compound  symmetry  system  functional  remark  result
an extra W atom in amorphous Ta3N5  -  charge +4, Fermi level at mid-gap, mean over cells' lowest sites  PBEsol on r2SCAN geometries  not checked against measurements; a learned potential made the glass; charge or spin leaves the guest in some cells; the glass settled further in some cells; an electronic state is unsure; this method may prefer other sites  dissolution energy relative to bulk W -3.56 eV; solution energy with a gas-phase W atom as reference -12.71 eV
glassy GeS2  -  one H2O molecule, lowest-energy solute site in one amorphous cell, centred 2.37 Å from the nearest atom of the solute-free host, minimum solute–host separation r(O–Ge) = 2.00 Å  PBE0-D3(BJ) on r2SCAN+rVV10 geometries  not checked against measurements; a learned potential made the glass; bonds of the glass change  solution energy (relative to the free gas, negative if bound) -0.58 eV
ZrSi2  Cmcm  vanadium interstitial defect  r2SCAN  not checked against measurements  dissolution energy of V, referenced to bulk V 0.76 eV
TiN  Fm-3m  Be interstitial defect  r2SCAN  not checked against measurements  dissolution energy of Be, referenced to bulk Be 4.03 eV
AlMo3  Pm-3n  W at the Al position, chemical potentials bounded by the elemental phases or spontaneous vacancy formation, competing compounds not considered  RPBE on r2SCAN geometries  not checked against measurements  W impurity formation energy in the Mo-rich limit, referenced to bulk W 0.73 eV; W impurity formation energy in the Al-rich limit, referenced to bulk W 1.65 eV
TiSi  Pnma  W at the Ti position  PBEsol on r2SCAN geometries  not checked against measurements  solution energy of W relative to bulk W and bulk Ti 1.45 eV
an extra Y atom in phosphosilicate glass with one P to eight Si  -  charge +1, Fermi level at mid-gap, mean over cells' lowest sites  HSE06 on r2SCAN geometries  not checked against measurements; the glass is a bond-switching model  solution energy with a gas-phase Y atom as reference -7.63 eV
VN  P-6m2  F trapped at a vacancy of N, 6 V and 8 N around F, counting N vacancy formation relative to pure N, F supplied by HF with loss of H2  RPBE on rescaled r2SCAN geometries  not checked against measurements  solution energy E_sol excluding zero-point energy 3.03 eV; solution energy with zero-point vibrational energy (ZPVE) evaluated at the r2SCAN level 2.99 eV
an extra Sc atom in organosilicate glass (SiCOH) with one methyl group to each Si  -  charge +2, Fermi level at mid-gap, mean over cells' lowest sites  r2SCAN+rVV10 on r2SCAN geometries  not checked against measurements; the glass is a bond-switching model  dissolution energy relative to bulk Sc 0.91 eV; solution energy with a gas-phase Sc atom as reference -3.28 eV
MoN  Pnma  Cd interstitial defect  r2SCAN  not checked against measurements; the perfect host can distort, which makes this less sure; it pushes an atom of Mo off its site  dissolution energy of Cd, referenced to bulk Cd 10.80 eV
AlTa2C  P63/mmc  F trapped at a vacancy of Al, F uptake from HF with H2 evolution, at a site bordered by 2 Al and 2 Ta, counting the cost of creating the vacancy by moving one Al to its elemental phase  r2SCAN  not checked against measurements  solution energy E_sol excluding zero-point energy 2.17 eV; ZPE-corrected solution energy 2.11 eV
AlOs  Pm-3m  Y at the Al position, chemical potentials bounded by the elemental phases or spontaneous vacancy formation, competing compounds not considered  RPBE on r2SCAN geometries  not checked against measurements  Y impurity formation energy in the Os-rich limit, referenced to bulk Y 1.26 eV; Y impurity formation energy in the Al-rich limit, referenced to bulk Y 1.98 eV
WC  P-6m2  interstitial Cl, most stable site, Cl takes a site of C and pushes that atom out, Cl next to 6 W and 9 C, host C displaced off the lattice sites, Cl taken from Cl2 gas  r2SCAN  not checked against measurements; the small cell strains the interstitial, raising its energy  solution energy E_sol excluding zero-point energy 8.57 eV; ZPE-corrected solution energy 8.63 eV
NbSi2  P6222  Os at the Nb position  r2SCAN  not checked against measurements  solution energy of Os relative to bulk Os and bulk Nb 1.31 eV
RhSi  Pnma  Li interstitial defect  RPBE on r2SCAN geometries  not checked against measurements  dissolution energy of Li, referenced to bulk Li 0.96 eV
Zn interstitial in a-La2O3  -  net charge 0, mean of per-cell minimum-energy sites  PBEsol on r2SCAN geometries  not checked against measurements; a learned potential made the glass; charge or spin leaves the guest in some cells; the glass settled further in some cells  dissolution energy relative to bulk Zn 1.16 eV; solution energy with a gas-phase Zn atom as reference -0.42 eV